- YTa2N4 (Cmcm, No. 63), oxygen incorporated on the nitrogen sublattice (next to 3 Ta and 2 Y), sublattice concentration 1/24: hybrid DFT (HSE06) substitution energy -2.29 eV
- D03 Fe3Ga, zirconium incorporated on the iron sublattice (next to 8 Fe), sublattice concentration 1/24: DFT-PBEsol substitution energy -0.06 eV
- Cs3Ag3P2 (R-3m, No. 166), cadmium incorporated on the silver sublattice, sublattice concentration 1/12: DFT-PBEsol (remark: doubtful) substitution energy 0.57 eV
- zircon (ZrSiO4), arsenic incorporated on the silicon sublattice, sublattice concentration 1/6: DFT-PBEsol (remark: doubtful) substitution energy 7.35 eV
- Co2HfSi2 (I4/mmm, No. 139), germanium incorporated on the cobalt sublattice, sublattice concentration 1/10: DFT-PBEsol substitution energy 2.51 eV
- ordered MnClBr0.5I0.5 (Cm, No. 8), indium incorporated on the manganese sublattice (next to 3 Br and 3 Cl), sublattice concentration 1/8: rVV10 substitution energy 0.47 eV
- Zn3Ga2Se6 (R3, No. 146), antimony incorporated on the selenium sublattice (site 1 of 4), sublattice concentration 1/18: DFT (r2SCAN) substitution energy 2.48 eV
- strontium tetraborate (Pmn21, No. 31), hydrogen incorporated on the oxygen sublattice (site 3 of 4), sublattice concentration 1/28: DFT (r2SCAN) (remark: doubtful: the cell isn't fully relaxed) substitution energy 7.28 eV
- mercuric oxide (P3221, No. 154), lead incorporated on the mercury sublattice, sublattice concentration 1/12: MS-B86bl (remark: doubtful: it includes the strain energy of another functional's geometry) substitution energy -1.07 eV
- ε-ditungsten carbide, gold incorporated on the tungsten sublattice, sublattice concentration 1/18: DFT-PBEsol substitution energy 2.64 eV
- hR24-tungsten triboride (R-3m, No. 166), aluminum incorporated on the boron sublattice, sublattice concentration 1/24: hybrid DFT (HSE06) (remark: doubtful: it includes the strain energy of another functional's geometry) substitution energy 3.95 eV
- kesterite CZTSe, zirconium incorporated on the copper sublattice (site 2 of 2), sublattice concentration 1/10: optB88-vdW (remark: doubtful) substitution energy -0.94 eV
- KHO (P21/c), Cs substituting for K, 1 in 24: DFT (r2SCAN) substitution energy 0.37 eV
- ordered SnS1.5Te0.5 (Pm, No. 6), bismuth incorporated on the tin sublattice (site 2 of 4), sublattice concentration 1/8: HSE06+D3(BJ) substitution energy 1.12 eV
- Y4PtAl3 (Pmm2, No. 25), copper incorporated on the platinum sublattice, sublattice concentration 1/4: DFT (r2SCAN) substitution energy 2.32 eV
- CrV2WN4 (P-6m2, No. 187), oxygen incorporated on the nitrogen sublattice (next to 3 V and 3 W), sublattice concentration 1/16: DFT (r2SCAN) substitution energy -0.21 eV